Computed values

| crystal | space group | case | theory | remark | EA (semi-local DFT) [eV] | IE (semilocal DFT) [eV] |
|---|---|---|---|---|---|---|
| orthorhombic lanthanum dititanate | Cmc21, #36 | (010) slab | r²SCAN | - | 3.37 | 6.73 |
| InSiTe3 | P-31m | (0001) surface | r²SCAN+rVV10 | - | 4.68 | 5.16 |
| CsPrCdTe3 | Cmcm | (010) surface | r²SCAN+rVV10 | 4f levels left out | 1.46 | 3.07 |
| As1 In3 O7 | Cmcm, #63 | (011) slab | r²SCAN+rVV10 | the crystal distorts in a learned potential | 5.86 | 7.38 |
| Ag1 Al3 P2 Te2 | P-4m2, #115 | (001) slab | r²SCAN+rVV10 | - | 3.33 | 4.13 |
| Cs2 P4 Sn1 Zn3 | Cm, #8 | (010) slab | r²SCAN+rVV10 | a learned potential puts a cut that couldn't be used 0.06 J/m² lower | 2.85 | 3.23 |
| NaHg2O2I | P6222 | (0001) surface | r²SCAN+rVV10 | - | 3.62 | 5.46 |
| In1 Rb1 Te2 | I4/mcm, #140 | (110) slab | r²SCAN+rVV10 | about 2.2 eV more on a face of like energy | 1.90 | 3.31 |
| Ga1 La3 O6 | Cmc21, #36 | (110) slab | r²SCAN | - | 0.65 | 5.12 |
| K3 O6 Te2 Tl1 | P-3, #147 | (10-11) slab | r²SCAN+rVV10 | - | 1.32 | 4.33 |
| strontium hexafluoroarsenate | P-4m2, #115 | (001) slab | r²SCAN+rVV10 | - | 4.40 | 11.02 |
| Mg1 O6 Sr2 Te1 | C2/m, #12 | (110) slab | r²SCAN | about 2.2 eV more on a face of like energy | 1.16 | 4.69 |
| Hg1 Rb2 Se2 | Pbam, #55 | (021) slab | r²SCAN+rVV10 | about 0.8 eV less on a face of like energy | 2.47 | 4.59 |
| Ca1 O5 Te2 | P21/c, #14 | (100) slab | r²SCAN | - | 3.15 | 7.04 |
| lithium chloride | P63mc, #186 | (10-10) slab | r²SCAN+rVV10 | - | 1.30 | 7.94 |
| barium thiocyanate | C2/c, #15 | (100) slab | r²SCAN+rVV10 | about 0.4 eV less on a face of like energy | 2.53 | 6.84 |